Computed values

r²SCAN run on NpTe (Fm-3m) finished: average volume per atom = 30.9 Å3/atom
rev-vdW-DF2 run on Co2S (Cmcm), at 4 GPa finished: average volume per atom = 13.0 Å3/atom
PBEsol run on Pt2In (P63/mmc) finished: average volume per atom = 16.6 Å3/atom
PBEsol run on CdHg3S2TeSe (Imm2), Imm2 atomic arrangement with 100% mixed pairs finished: average volume per atom = 28.4 Å3/atom
LDA run on C4O2Se4 (P21/c) finished: average volume per atom = 17.4 Å3/atom
PBEsol run on Pt2AgCu3 (P4/mmm) finished: average volume per atom = 13.5 Å3/atom
LAK run on CoV (Pm-3m) finished: average volume per atom = 12.8 Å3/atom
MACE-MPA-0 (machine-learned potential) run on Ba2Au4Zn3Ga (P-4m2), biaxially strained by +1.5% in the (001) plane finished: average volume per atom = 23.8 Å3/atom